Calculations on a neutral P interstitial in In3Ga2Al3P8 [Pm] (32-atom cell) with LDA (remark: doubtful: the moment doesn't fit the electron count, so bands are partly filled on this k-mesh) yield a theoretical widest band gap in the vicinity of the Fermi level of 0.244 eV and a theoretical energy gap between occupied and unoccupied states of 0.000 eV.
Calculations on Ti₃Ga [Pm3̄n] with vdW-DF3-opt2 yield a density of states within about 0.4 eV of the Fermi energy of 1.335 states/eV per atom.
With r2SCAN+rVV10, we obtain for copper-site nickel (Ni_Cu) in Sr₂Pt₄CuAl₃ [P4̄m2] (1 in 4) (remark: doubtful: it includes the strain energy of another functional's geometry) an energy of substitution of 0.4 eV.
With OFR2, we obtain for boron-site gallium (Ga_B) (site 4 of 4) in TiNb₃B₄ [Pmm2] (1 in 16) (remark: doubtful: it includes the strain energy of another functional's geometry) an energy of substitution of 2.1 eV.
Calculations on a (001)-oriented slab of VMo₁₁ (about 13 Å thick ({110} on the underlying cubic axes)) with PBEsol yield a theoretical E_gap of 0.0 eV.
Calculations on titanium-site calcium (Ca_Ti) in rutile titanium dioxide [P4₂/mnm] (1 in 16) with vdW-DF (remark: doubtful: the moment doesn't fit the electron count, so bands are partly filled on this k-mesh) yield a total spin moment per cell of 0.886 Bohr magnetons and a maximum site-projected spin moment of 0.071 Bohr magnetons.
Calculations on LaPd₃RhHg [R3m] with LDA (VWN) yield a density of states within about 0.4 eV of the Fermi energy of 0.799 states/eV per atom.
Calculations on BaPdS₂(1 1 0) surface [Cmcm] (5.7 Å film) with LDA yield an ionisation energy of 3.6 eV.
Calculations on inverse Heusler Fe₂CoSi with LDA yield a density of states within about 0.2 eV of the Fermi energy of 0.547 states/eV per atom, a mean Fermi velocity ⟨vF⟩ of 3.267 10⁵ m/s, a spin polarisation of the electronic states near the Fermi level of 16.99 % and a maximum site-projected spin moment of 2.514 Bohr magnetons.
With PBEsol, we obtain for YInSe₃(1 0 0) surface [P2₁/m] (13.9 Å film) an E_vac − E_CBM of 3.9 eV.
With HSE06+D3, we obtain for a 2D sheet of Hf₃PtSe₈ [C2/m] (1 layer) an E_vac − E_CBM of 4.5 eV.
With HISS, we obtain for a 2D sheet of nickel(II) chloride [P6₃mc] (1 layer) an ionisation energy of 8.8 eV.
With rMS-RPBEl, we obtain for a neutral Te vacancy (next to 2 Nb and 3 Te) in a sheet of NbGeTe4 (36-atom cell, from the pure elements) (remark: doubtful: it includes the strain energy of another functional's geometry) a ΔEf of 1.0 eV.
Calculations on Mg₁₂Zn₂In₃Ga [P6̄] with vdW-DF-C09 (remark: doubtful: it includes the strain energy of another functional's geometry) yield an E_form of -0.1 eV/atom.
Calculations on a sheet of SnPt3S8 [P2/m] (3 layers) with r²SCAN yield an E_vac − E_CBM of 4.8 eV.
Calculations on Ca₆AgGa₅(0 1 0) surface [Cmmm] (7.7 Å film) with HSEsol (remark: doubtful) yield a density of states within about 0.2 eV of the Fermi energy of 0.610 states/eV per atom.